Calculated properties

Calculations on a neutral As vacancy in Al2AsP (P-4m2) (32-atom cell) with PBEsol+D3(BJ) yield a total spin moment ms of the cell of 0.922 μB and a max. atomic spin moment ms of 0.034 μB.

Calculations on WC-type MoP (11-20) (9.6 Å film) with PET-OMat-S (machine-learned potential) yield a surface energy per unit area of 2.3 J m-2.

Calculations on InN5Sc2Y2 (C2/m) with DFT-LDA yield a calculated lowest direct band-gap energy E_dir of 1.180 eV.

With GGA-PBEsol, we obtain for ordered Ga0.5AlIn0.5O3 (R3) a mass per unit volume of 5.654 g/cm^3, a mean nearest-neighbour distance of 1.922 Å, a unit-cell edge length a of 5.035 Å, a lattice constant c of 13.43 Å, an average distance between Al and its 6 nearest neighbours of 1.942 Å and an average distance between In and its 6 nearest neighbours of 2.172 Å.

With PET-OMAD-S (machine-learned potential), we obtain for Cu3Au-type Au3Li (111) (6.9 Å film) a surface energy per unit area of 0.9 J m-2.

With GGA-PBE, we obtain for a neutral P vacancy (site 2 of 3) in Ga2NP (P3m1) (36-atom cell) an average nearest-neighbor outward relaxation at the defect site of -0.091 Å and a largest host-atom relaxation distance of 0.438 Å.

Calculations on the neutral point defect V_Fe in epsilon-FeSi (P213) (32-atom cell, Si-rich) with GGA-PBEsol yield an E_form of 0.2 eV.

Calculations on a neutral Cu interstitial in SnSi7 (Cmm2) (24-atom cell, Sn-rich) with GGA-PBEsol yield an E_form of 1.0 eV.

Calculations on ZrTiVN3 (P3m1) with GGA-PBEsol (remark: without LO-TO splitting) yield a highest optical phonon frequency at Γ of 602 cm⁻¹.

With GGA-PBEsol, we obtain for CGeSn2 (10-10) (P63mc) (16.9 Å film) a WF of 4.6 eV.

Calculations on rutile CrO2 (100) (4.4 Å film) with GGA-PBEsol yield a surface energy per unit area of 1.1 J m-2.

With DFT-LDA, we obtain for a two-dimensional structure of MoReS4 (C2/m) (1 layer) a density of states within about 0.2 eV of the Fermi energy of 0.565 states/eV per atom.

Calculations on Y3TlZnAsP3 (R3m) with rev-vdW-DF2 yield a conduction-band effective mass of 0.72 mₑ.

With GGA-PBEsol, we obtain for the neutral point defect V_Ce in NaCl-type AsCe (32-atom cell, As-rich) an E_form of 1.9 eV.

With GGA-PBE, we obtain for the neutral point defect Mo_Ru in MoRu (P-6m2) (36-atom cell, Mo-rich) an E_form of 1.0 eV.

Calculations on ClI3Tl2Zn (P21) with GGA-PBE yield a harmonic mean of the directional hole effective masses of 1.012 mₑ.